Calculated properties

normal Si-O bond near the interface of a-HfO₂ on a-SiO₂, 1.3 Å into the amorphous SiO2 from interface 1, total charge 0, reaction: among the atoms of Si-O + NH3, a step that breaks Hf-O, Hf-O, Si-O, Si-N and N-H and forms Si-N and O-H by HSE06 (remark: one path at one site in one model; a more direct path may be much lower; may include a change elsewhere in the stack; not checked against measurements) -> activation barrier in the forward direction 1.49 eV, reverse energy barrier 1.08 eV